First-principles data

- Pd(111) surface under +1% strain at 150 °C: RPBE d-band centre (ε_d) -1.68 eV, lowest exchange energy E_ex with the second layer 0.00 eV